With r2SCAN, we obtain for substitutional S on the Te site (S_Te) in tetragonal Ti₅Te₄ (space group #87) (1 in 12) a density of electronic states g(E) within roughly 0.4 eV on either side of the Fermi level of 0.825 states/eV per atom.